Formula	Symmetry	Theory	Density-of-states mass of conduction electrons [m₀]	Electron effective density of states (Nc) at 300 K [cm⁻³]	ΔE to next CB (same spin) [eV]	E_CBM(opposite spin) − E_CBM [eV]	Effective mass (holes) [m₀]	Hole DOS mass mdh [m₀]
CsDyMnBr6	P312	r2SCAN+U+rVV10	1.4	4.1e+19	0.03	0.06	7.5	6.5